Computed values

We ran r2SCAN meta-GGA on the coincidence interface of Cu(111) with β-Si3N4(0001) (9:1 surface unit cells, twist angle 0°, in-plane strain in Si3N4 of -0.3% and -0.3%) (remark: this method missed its lab check; an idealized interface) and found that its work of adhesion, W_ad is 2.17 J m⁻² and its work of separation, with each side retaining its own interfacial atoms is 2.74 J m⁻².

We ran PBEsol ΔSCF on r2SCAN+rVV10 geometries on a C atom (in C12H31MoN4; bonded to 3 H and N; one of 4 alike) of the adsorbed product of the step O-H* + Mo(NtBu)2(NMe2)2 → O-Mo(NtBu)(NHtBu)(NMe2)2* on low-cristobalite SiO2 (101) facet terminated by single silanols at 4.9/nm² (0.61 nm⁻² coverage) (remark: its lab check passed, but had no case like this; the product may have lower forms) and found that its C 1s binding energy (referenced to the vacuum level of the adsorbate-free surface, calibrated to one measured line) is 290.56 eV.

When the reaction HfCl4 → HfCl3* + Cl* on a-InGaZnO4 with an OH site density of 6.9 sites/nm² (in-plane cell area 1.16 nm²) is calculated with HSE06-D3(BJ)//r2SCAN+rVV10 (remark: r2SCAN+rVV10 missed its lab check on barriers; a lower path may exist; an unconfirmed saddle; one patch of a glass that a learned potential made; other bonds change too; the slab has a lower form), the saddle-point energy relative to the isolated reactants is -1.86 eV.

When HCOOH* on Ru(10-11) is calculated with detailed balance with unit sticking on rev-vdW-DF2 (remark: this method missed its lab check on binding energies), the log10(k_d/s⁻¹) for desorption at 200 °C is 6.8, the log10(k_d/s⁻¹) for desorption at 300 °C is 8.7 and the log10(k_d/s⁻¹) for desorption at 400 °C is 10.1.

When the wurtzite polymorph of Al0.75Sc0.25N with 4.17 vacancies per 100 cation sites charge-balanced by 4.17 vacancies per 100 N sites (unstressed single-domain crystal, disorder represented by a single Al34Sc12N46 quasirandom cell) is calculated with DFT (PBEsol), the piezoelectric coefficient e33 is 2.93 C m⁻², the piezoelectric coefficient e31 is -0.58 C m⁻², the piezoelectric coefficient e15 is -0.18 C m⁻² and the effective thin-film piezoelectric coefficient e31,f is -2.65 C m⁻².

When V_O in amorphous In-Zn-O (In:Zn = 1:5 at. ratio) (N = 150 atoms, sample 3) is calculated with HSE06 (relaxed in HSE06) + transition-state theory with r2SCAN prefactors (remark: a learned potential made the glass; not checked against measurements; corrected for the glass's own relaxation; a lower path may be missing), the log10 diffusion coefficient (cm²/s) of the defect with charge +2 at T = 100 °C is -17.3, the log10 diffusion coefficient (cm²/s) of the defect with charge +2 at T = 200 °C is -13.9, the log10 diffusion coefficient (cm²/s) of the defect with charge +2 at T = 300 °C is -11.8 and the log10 diffusion coefficient (cm²/s) of the defect with charge +2 at T = 400 °C is -10.3.

When a-InGaZnO (In:Ga:Zn = 5:1:6) with one O atom replaced by N (site-averaged, E_F at the CBM, relative to ½N2 and ½O2) is calculated with HSE06 hybrid DFT (remark: a learned potential made the glass; not checked against measurements, and a related check on crystals missed; a single hole may be bound too weakly), the charged-state formation energy (q = 0) is 4.68 eV.

We ran ωB97M-V//r2SCAN+rVV10 on the reaction SnCl4(g) + H* → SnCl3* + HCl(g) (exchange with a surface group; the two bonds swap partners) at a surface Ge atom next to Si on Si(001)-(2×1):H (in-plane supercell area 2.36 nm²) (remark: not checked against measurements) and found that its E_ads of the unreacted molecule (negative = bound) is -0.48 eV, its overall reaction energy, from separated reactants to separated products is -0.57 eV, its reaction energy to the adsorbed product state, referenced to the separated reactants, before desorption is -0.84 eV and its energy needed to release the adsorbed product into the gas phase is 0.27 eV.

When the etch step *TiCl3 + HCl(g) → *TiCl3-Cl + H (on 1 O) (HCl splitting its H-Cl bond; once the site has reacted with 3 HCl) on bare anatase TiO2 (101) slab (1.16 nm² slab cell) is calculated with HSE06-D3(BJ)//r2SCAN+rVV10 (remark: not checked against measurements; a higher saddle may lie on the way; a lower path may exist; the saddle covers only a later part of the step; the saddle may be that of another motion), the energy barrier from the adsorbed state is 0.44 eV and the ΔE_TS (relative to the separated reactants) is -0.33 eV.

When the vanadium interstitial in elemental silicon (Si) (charge 0, spin 5/2, about Td symmetry, nucleus: Si with 4 Si at 2.35 to 2.36 Å, 5.95 Å from the atom with the most spin, mean of 12 alike) is calculated with HSE06 hybrid DFT (remark: the ground state is unsure), the Voronoi spin population of the atom is 0.013 electrons, the atomic s spin population ρ_s (PAW sphere) is 0.002 electrons and the net p-electron spin within the atom's projector augmented-wave sphere is 0.002 electrons.

When H_i near the a-SiO2/a-InGaZnO4 interface (z = 1.0 Å into a-InGaZnO4 (z = 0 at interface 1), nearest bonded atoms 1 O at q = +1 and 2 Ga at q = -1) is calculated with HSE06 hybrid DFT (remark: one site in one model; one charge is only metastable; this method missed its lab check), the (+1/0) charge transition level above the VBM of amorphous InGaZnO4 is 5.87 eV, the thermodynamic transition level (+1/0), energy below the conduction band minimum of amorphous InGaZnO4 is -3.25 eV, the (+1/0) charge transition level above the VBM of amorphous SiO2 is 6.25 eV, the thermodynamic transition level (+1/0), energy below the conduction band minimum of amorphous SiO2 is 1.23 eV, the (+1/-1) charge transition level above the VBM of amorphous InGaZnO4 is 3.77 eV and the thermodynamic transition level (+1/-1), energy below the conduction band minimum of amorphous InGaZnO4 is -1.15 eV.

We ran ωB97X-D3(BJ) on gaseous BMe2F⁺ (doublet, cation of: fluorodimethylborane) and found that its q_Hirshfeld(B) is 0.40 e, its Hirshfeld fragment charge per coordinated methyl group is 0.31 e, its q_Hirshfeld(F) is -0.02 e, its Hirshfeld spin population ρ_spin(B) is 0.17, its Hirshfeld spin on each CH₃ ligand is 0.38 and its Hirshfeld spin population ρ_spin(F) is 0.06.